First-principles data

1. aminated monoclinic HfO2(001), with 3.8 bridging NH2 and 3.8 bridging OH per nm², then modified (added HF: 0.9 per nm²), recoil ejection of Hf(NH3) from the surface, outward normal kick, whole Hf(NH3) moiety, anchored by 5 Hf-O and 1 Hf-F bonds, Hf 2.72 Å below the highest atom, 1.06 nm² cell, 0 K: DFT (r2SCAN) average Hf-O bond length to the surface before the kick 2.14 Å, Hf–F bond length to the surface before the recoil 2.12 Å, intragroup Hf-N bond length before the kick 2.36 Å, group-internal mean N–H bond length, pre-kick 1.02 Å, initial net Bader charge of the group 2.72 e, net atomic charge from Bader analysis of the Hf atom about to be kicked 2.65 e